## Li2BaMgP2O8 (P-3m1)
HSE06@PBE results
calculated lowest direct band-gap energy E<sub>dir</sub>: 6.766 eV

## ordered Ge<sub>0.5</sub>Si<sub>0.5</sub>O<sub>2</sub> (P321, #150), +2% equibiaxial strain in (0001)
r²SCAN results
lattice constant a: 5.207 Å
lattice parameter c: 8.842 Å
density: 2.635 g/cm3
mean nearest-neighbor separation: 1.660 Å
d<sub>min</sub>(O–first shell): 1.604 Å
longest center-to-vertex distance in the O coordination polyhedron: 1.744 Å

## beta-Si3N4 (P63/m), started as P63
HSE06@PBE results
calculated lowest direct band-gap energy E<sub>dir</sub>: 5.917 eV
lab value: Si3N4 (c (cubic), Fd-3m): band gap 4.8 eV

## Zn6SeS2Te3 (P31m)
PBEsol+D3 results
lowest ω<sub>opt</sub>(Γ) (< 0 if imaginary): 36.23 cm-1

## CdHg3Br8 (P-42m)
HSE06@PBE results
calculated bandgap energy: 2.58 eV

## GaIn<sub>2</sub>AsSb<sub>2</sub> (Imm2, #44)
GGA-PBE results
E<sub>form</sub>: -0.15 eV atom⁻¹

## CdCl<sub>2</sub> (R-3m, #166), +3% equibiaxial strain in (0001)
GLLB-SC results
conduction-band effective mass: 0.44 m0

## Pb2NbSnO6 (P4/mmm)
SCAN results
average DOS within approximately ±0.2 eV of the Fermi level: 0.345 states/eV per atom